First-principles data

tetragonal Cu$_2$GeS$_4$Zn in P-42m | r2SCAN meta-GGA | energy of formation -0.6 eV/atom
ThFe4Al8 in I4/mmm | r2SCAN meta-GGA | energy of formation -0.4 eV/atom